Simulation summary

[MACE-MPA-0 (machine-learned potential)] YBaNO in P4/mmm, no. 123: B0 = 100 GPa
[PBEsol] InLiCs2Cl6 in P-3m1, no. 164: elastic tensor component C13 = 3.77 GPa, elastic tensor component C33 = 36.71 GPa, elastic tensor component C44 = 2.09 GPa, ν_VRH = 0.316